DFT results

BiHO₆Se₂, V_{O}⁰ defect (site 5 of 6) in a sheet, 30-atom supercell by r2SCAN+D3(BJ) (remark: doubtful) -> electron affinity 2.44 eV
La2CuSi (space group R3m) by r2SCAN -> ΔEf -0.41 eV atom⁻¹
TiMo2NbTe4Se4 (space group Pm) by r2SCAN+rVV10 -> ρ 6.690 g cm⁻³, mean nearest-neighbour (NN) spacing 2.605 Å, cell length a 6.079 Å, b 3.475 Å, unit-cell parameter c 13.62 Å, ∠(a, c) of the conventional cell 90.07 deg
BaFeO3 (space group Pm-3m), Eu substituting for Ba, 1 in 7 by PBEsol -> cell length a 3.867 Å, doped-site bond distance d_avg, averaged over the 12 nearest neighbours 2.653 Å, volumetric strain based on volume per atom -1.438 %
Cu2BiO3 (space group P21/c) by HSE06 (remark: doubtful) -> calculated bandgap energy 0.93 eV
Ni₂PtSi₃ (space group R3m, #160) by MS0 -> DOS near EF (about ±0.2 eV) 0.406 states/eV per atom
pyrochlore-type In₂O₇Si₂, As_{O} defect (4-fold site), 1 in every 28 substituted by HSE06 -> total spin moment per cell 1 μ_B, max. atomic spin moment ms 0.221 μ_B
MoReS₈Sn₂ (space group P1, #1), Sb_{Sn} defect (site 1 of 2), 1 in every 6 substituted by OFR2 (remark: doubtful: it includes the strain energy of another functional's geometry) -> substitutional energy 0.53 eV
Co₂Fe₂Ge, (0001)-oriented film, roughly 12 angstroms thick, using the ordered phase's crystallographic axes, outermost iron atoms replaced by ruthenium by PBEsol -> work function φ 4.31 eV
(001) MnSe₈Ti₄ surface (space group F-43m, #216), slab thickness = 15.5 Å by PBEsol -> DOS near EF (about ±0.2 eV) 0.603 states/eV per atom, spin polarisation near the Fermi level 9.54 %, max. atomic spin moment ms 4.037 μ_B
HgMgTe₄Zn₂ (space group I-4, #82), Ga_{Hg} defect, 1 in every 4 substituted by HSE06 (remark: doubtful) -> calculated widest DOS gap near the Fermi level EF 1.070 eV, total spin moment per cell 0.500 μ_B, max. atomic spin moment ms 0.137 μ_B
PbS2, (010) film, about 10 Å thick, with Mn for the outermost Pb by r2SCAN -> magnetic moment per atom 1.11 μ_B/atom